DFT results

* Hg3ZrSe2Br6 (P21/c): r2SCAN+rVV10 formation enthalpy -0.9 eV atom⁻¹
* bismuth telluride (Bi10Te3) (R-3m): Boltzmann equation in r2SCAN+rVV10 coherence fraction κC/(κP + κC) at 300 K from r2SCAN BTE calculations 8.63 %, mean relative phonon linewidth at 300 K (BTE, r2SCAN) 1.41 %
* Hf3CN2 (Immm): DFT-r2SCAN shear modulus of elasticity 191 GPa, tensile modulus 463 GPa
* clinopyroxene NaMnGe2O6: DFT-r2SCAN magnetization M 0.4 Bohr magnetons per atom
* chalcopyrite CuInTe2, (110) face: DFT-r2SCAN VBM depth below vacuum 4.8 eV
* intermetallic Sc4Zn (C2/m): DFT-PBEsol volume 22 Å^3/atom
* strontium palladium antimonide (SrPd4Sb2) (P4_2/mnm): Eliashberg theory (on r2SCAN's linear response, with PBEsol's spin-orbit correction) Sommerfeld constant from r2SCAN with any spin-orbit coupling correction included 9.96 mJ/(mol K²), Tc (anisotropic Eliashberg, r2SCAN, any SOC correction included) 0.1 K, electron-phonon coupling constant λ 0.36, isotropic Eliashberg Tc 0.0 K, λ⟨ω²⟩ (r2SCAN, with any SOC correction) 54 meV², logarithmic moment ω_log of the Eliashberg spectral function at the r2SCAN level, after any spin-orbit correction 10.3 meV
* intermetallic Pd6Ag5Ga (Immm): DFT-r2SCAN ρ(300 K) for 8 nm × 8 nm wire (r2SCAN, SOC-corrected where applicable) 22.4 μΩ·cm, Drude relaxation time at 300 K (r2SCAN, with any spin-orbit correction) 47.1 fs, ρph(77 K) from Ziman's formula (r2SCAN, with any SOC correction) 0.66 μΩ·cm, plasma frequency (r2SCAN, with any SOC correction) 5.45 eV, phonon-limited TCR at 300 K (r2SCAN, including any SOC correction) 0.351 % per K, resistivity anisotropy ρ_max/ρ_min (r2SCAN, with any spin-orbit correction) 1.09